According to r2SCAN+rVV10, acetic acid adsorbed on amorphous Al2O3 with 7.2 OH per nm² (molecularly adsorbed at 0.90 per nm²) (remark: one small patch, and a learned potential made the glass; the surface is metastable, as it has a lower form) has a shortest bond from adsorbate O to surface Al of 1.90 Å, a shortest H···O hydrogen-bond distance in O-H···O, adsorbate as donor of 1.50 Å, a largest change in d(O–H) from the free to the adsorbed molecule of 0.085 Å, a largest change in d(C–O) from the free to the adsorbed molecule of -0.070 Å and a largest change in carbon-carbon bond length on adsorption of -0.005 Å.
At the r2SCAN+rVV10 level, Cr(CO)6 adsorbed on the clean NiAl(110) surface (molecularly adsorbed at 1.08 per nm²) (remark: at best metastable, as a reacted form is lower in r2SCAN+rVV10) shows a shortest bond from adsorbate O to surface Al of 1.97 Å, a shortest bond from adsorbate C to surface Ni of 1.81 Å, a largest change in d(Cr–C) from the free to the adsorbed molecule of 0.197 Å and a largest change in d(C–O) from the free to the adsorbed molecule of 0.100 Å.
At the rev-vdW-DF2 level, CH3C(O)CHC(CH2)O adsorbed on Al3Sc(111) exposing both Al and Sc atoms shows a shortest O–Al bond length between adsorbate and surface of 1.92 Å, a shortest O–Sc bond length between adsorbate and surface of 2.16 Å, a max. C-C bond length (adsorbate) of 1.49 Å and a maximum C–O bond distance in the adsorbate of 1.41 Å.
According to rev-vdW-DF2, adsorbed CF3CCHC(CF3)O on Al-terminated θ-CuAl2(001) (remark: the surface itself rearranges; some starts fell apart, so it may be short-lived) has a shortest O–Al bond length between adsorbate and surface of 1.88 Å, a shortest C–Al bond length between adsorbate and surface of 2.02 Å, an intramolecular O–C bond length of the adsorbed species of 1.50 Å, a max. C-C bond length (adsorbate) of 1.52 Å and a maximum C–F bond distance in the adsorbate of 1.38 Å.
At the rev-vdW-DF2 level, Ru(chd)(CO)3 adsorbed on Al-terminated RuAl(100) precovered with 4.3 C2H5 per nm² (1.61 nm² cell, chd: 1,3-cyclohexadiene) shows a shortest O–Al bond length between adsorbate and surface of 2.09 Å, a maximum Ru–C bond distance in the adsorbate of 2.24 Å, a max. C-C bond length (adsorbate) of 1.54 Å and a maximum C–O bond distance in the adsorbate of 1.18 Å.
According to rev-vdW-DF2, PO on Al-terminated gamma-TiAl(110) has a shortest O–Al bond length between adsorbate and surface of 1.86 Å, a shortest O–Ti bond length between adsorbate and surface of 2.07 Å, a shortest P–Al bond length between adsorbate and surface of 2.36 Å, a shortest P–Ti bond length between adsorbate and surface of 2.51 Å and an intramolecular O–P bond length of the adsorbed species of 1.80 Å.